DFT results

crystal & theory & binding energy per unit area [meV Å⁻²] & interlayer distance [Å] \\
\hline
vertical CF/Mo0.25W0.75Te2 heterostructure of monolayers & r2SCAN+rVV10 & 14.9 & 3.33 \\